First-principles data

We ran PBEsol on Cu3 Ge1 (P6_3/mmc) and found that its cell volume per atom is 12.2 Å³ per atom. When G-phase Ti6Ni7Al16 is calculated with LDA, the density of states within about 0.4 eV of the Fermi energy is 0.444 states/eV per atom. When ordered Hf0.5Zr2.5Ru2(110) surface (P4/mmm) (4.6 Å thin film) is calculated with r2SCAN, the work function is 3.88 eV. We ran v2-sregTM on the (100) surface of YbCu2Si2 (I4/mmm) (5.9 Å film) (remark: 4f levels left out) and found that its calculated energy band gap is 0.00 eV. Measurements on bulk YbCu2Si2 (ThCr2Si2 type, I4/mmm) find a band gap of 0 eV (a metal, no gap). When At1 Ba1 Bi1 Sr1(11-20) surface (R3m) (10.0 Å thin film) is calculated with rMS-RPBEl, the electron affinity χ is 2.29 eV. We ran r2SCAN on MgCu2SiS2Se2 (Fmm2) and found that its cell volume per atom is 20.2 Å³ per atom. We ran HSE06 on the point defect Zn_Ga in Au3 Ga1 Mg4 (P4/mmm) (site fraction 1/4) (remark: doubtful) and found that its density of states within about 0.4 eV of the Fermi energy is 0.222 states/eV per atom. When Al2 Cs2 P2 S1(010) surface (C2/m) (9.9 Å thin film) is calculated with r2SCAN, the specific surface energy is 0.45 J/m^2. When Al3 Ga2 In1 P6(100) surface (C2) (5.9 Å thin film) is calculated with N12-SX, the electron affinity χ is 4.82 eV. We ran PBEsol+D3(BJ) on the (11-20) surface of Cd2Hg2STe3 (R3m) (4.5 Å film) and found that its electron affinity χ is 3.43 eV. We ran PET-OMat-S (machine-learned potential) on Fe1 Mn2 Ni2 Pt1 (P4mm) and found that its lowest optical phonon frequency at Γ (imaginary shown as negative) is 79.35 cm⁻¹. When half-Heusler TiNiSi is calculated with GW (G0W0 from PBEsol), the calculated energy band gap is 1.07 eV.